## GaNiFe2 [I4/mmm, No. 139]
DFT-r2SCAN results
interband part of Im ε(ω) at a photon energy of 0.5 eV: 44
interband part of Im ε(ω) at a photon energy of 0.75 eV: 26
interband part of Im ε(ω) at a photon energy of 1 eV: 32
interband part of Im ε(ω) at a photon energy of 1.25 eV: 27
interband part of Im ε(ω) at a photon energy of 1.5 eV: 21
interband part of Im ε(ω) at a photon energy of 2 eV: 17

## Er2Ni2Pb [Cmmm]
DFT-r2SCAN results
K_0: 86 GPa

## LaAgCsBr6 [C2, No. 5]
r2SCAN+rVV10 results
closest Ag–Br contact distance: 2.59 Å
closest La–Br contact distance: 2.87 Å
closest Cs–Br contact distance: 3.52 Å

## Ac2O6S [C2/c, No. 15]
DFT-r2SCAN results
occupation n_6d per Ac atom: 1.1
occupied Ac 6d band centre relative to the VBM: -2.07 eV
occupation n_5f per Ac atom: 0.4
occupied Ac 5f band centre relative to the VBM: -1.62 eV
occupation n_3p per S atom: 1.2
occupied S 3p band centre relative to the VBM: -6.93 eV

## NpIn2SrF8 [Pmmm, No. 47]
DFT-r2SCAN results
ΔE_f: -3.29 eV per atom

## LiPrO2 [P21/c]
DFT-r2SCAN results
conduction-band effective mass at 5° from the a axis: 0.75 m_e
effective mass of electrons at an angle of 5° to the normal of the ab plane: 1.4 m_e
electron effective mass along b: 6.1 m_e

## TlNiSO4 [P21/m]
r2SCAN+U results
closest S–O contact distance: 1.46 Å
closest Ni–O contact distance: 2.00 Å
closest Tl–Ni contact distance: 2.76 Å

## AuY8Ge3Te4 [R-3m, No. 166]
r2SCAN+rVV10 results
zz component of the Ge electric-field-gradient tensor in its principal axis system: 2.21 ×10²¹ V/m²
asymmetry parameter η of the Ge EFG tensor: 0.90
Ge quadrupolar coupling constant C_Q (absolute value): 10.5 MHz
highest pure quadrupole resonance frequency of germanium: 1.63 MHz

## C14H16CoN6O4S2 [P-1, No. 2]
r2SCAN+rVV10 results
Co atomic magnetic moment μ(Co): 2.58 μ_B

## In2La5Si [Pbam, No. 55]
DFT-r2SCAN results
remark: metallic, and in good metals electrons carry most of the heat
ratio of bulk modulus to shear modulus: 1.98
longitudinal sound velocity v_L: 3.42 km/s
transverse elastic wave velocity v_t: 1.88 km/s
v_m: 2.10 km/s
Debye characteristic temperature: 198 K
minimal lattice thermal conductivity (k_min): 0.40 W m⁻¹ K⁻¹

## HfFe6Si6 [P6/mmm]
DFT-r2SCAN results
K_0: 169 GPa

## V2Sr3S8 [R-3m, No. 166]
DFT-r2SCAN results
electron band mass: 2.30 m_e